| compound | symmetry | method | cell volume per atom [A^3/atom] |
|---|---|---|---|
| As2B5Bi2Sb | #160 | MACE-MPA-0 (machine-learned potential) | 17 |